Calculated properties

Crystal  Space group  Case  Functional  Average volume per atom [Å³ per atom]
BaO6PbZr2  Pmm2  -3.6% uniaxial strain along [100]  PBE  14.9
BaHfO2  R3m  -  PBE  20.5